DFT results

1. pristine amorphous HfO$_2$, reaction HfCp(NMe2)3 → Hf(C5H5)(NMe2)2* + NMe2* (HfCp(NMe2)3 = (cyclopentadienyl)tris(dimethylamido)hafnium), 1.19 nm² slab cell, gas phase at 10 Pa: transition-state theory on ωB97M-V//r2SCAN+rVV10 (remark: r2SCAN+rVV10 missed its lab check on sticking probabilities; crowded by its periodic images; one patch of a glass that a learned potential made) Arrhenius activation energy of the reaction from the adsorbed state (250 °C) 0.22 eV, log10 of the rate constant of the reaction from the adsorbed state in s⁻¹ (250 °C) 11.6
2. methylated a-SiO$_2$ representing SiOCH, with surface densities of 2.8 nm⁻² for Si-CH$_3$ and 1.4 nm⁻² for OH, triisobutylaluminium adsorbed on a full inhibitor layer of (dimethylamino)trimethylsilane (bound by SiMe3(NMe2) + H* → SiC3H9* + C2H7N; 0.7 per nm²), cell footprint 1.45 nm²: HSE06-D3(BJ)//r2SCAN+rVV10 (remark: not checked against measurements; one patch of a glass that a learned potential made; the slab may have a lower form) molecular adsorption energy (negative if bound) -0.98 eV
3. bare Ru(0001), reaction HfCp2Me2 → C12H15Hf* + H* (by C-H scission; HfCp2Me2 = bis(cyclopentadienyl)dimethylhafnium) at a full inhibitor layer of bis(dimethylamino)dimethylsilane (bound by SiMe2(NMe2)2 → SiC6H17N2* + ½ H2; 1.9 per nm²), 1.57 nm² cell, gas at 10 Pa: transition-state theory on r2SCAN+rVV10 (remark: not checked against measurements; an unconfirmed saddle; the inhibitors move aside, over an unknown barrier; with estimated vibrations) Arrhenius activation energy of the reaction from the adsorbed state (250 °C) 1.04 eV, log10 of the prefactor of the reaction from the adsorbed state in s⁻¹ (250 °C) 10.6, log10 of the rate constant of the reaction from the adsorbed state in s⁻¹ (250 °C) 0.6, log10 of the reverse rate constant in s⁻¹ (250 °C) 4.2, log10 of the reaction probability per collision (250 °C) -11.7
4. bare W(110), reaction C3H7O* + H2O → iPrOH + OH* at a full inhibitor layer of isopropanol (bound by iPrOH → C3H7O* + ½ H2; 4.0 per nm²), 1.48 nm² cell: optB88-vdW//r2SCAN+rVV10 (remark: r2SCAN+rVV10 missed its lab check on layers' densities and losses; includes a rearrangement of the surface; the top comes before the co-reactant splits) activation barrier (from the adsorbed state) 0.20 eV
5. bare Cu(111), reaction CoCp(CO)2 → Co(CO)2* + C5H5* (CoCp(CO)2 = dicarbonyl(cyclopentadienyl)cobalt), 0.88 nm² cell: r2SCAN+rVV10 (remark: this method missed its lab check on barriers; a lower path may exist; a structure isn't fully relaxed; its electronic state is in doubt; the path was followed in a higher electronic state; the saddle may be that of another motion) activation barrier (from the adsorbed state) 0.60 eV, transition-state energy (relative to the separated reactants) -0.74 eV
6. bare TiN(100) slab, reaction [C5H8N]* + Ru(tmm)(CO)3 → [C5H8N]Ru(tmm)(CO)2* + CO (Ru(tmm)(CO)3 = tricarbonyl(trimethylenemethane)ruthenium) at a full inhibitor layer of pentanenitrile (bound by BuCN → C5H8N* + ½ H2; 2.8 per nm²), less one molecule per cell,, cell footprint 1.78 nm²: r2SCAN+rVV10 (remark: an unconfirmed saddle) Bader charge of the reacting N atom at the transition state -1.43 e, Bader charge of the reacting Ru atom at the transition state 0.84 e, Bader charge of the reacting C atom at the transition state 1.11 e
7. bare Mo(110), reaction MoF6 → MoF4* + F* + F* at a full inhibitor layer of trimethoxy(propyl)silane (bound by Si(nPr)(OMe)3 → SiC5H13O2* + CH2O* + ½ H2; 2.0 per nm²), 1.54 nm² cell: r2SCAN+rVV10 (remark: not checked against measurements; the inhibitors move aside, over an unknown barrier; the top may be a constrained point on the way into the layer) transition-state energy (relative to the separated reactants) -1.88 eV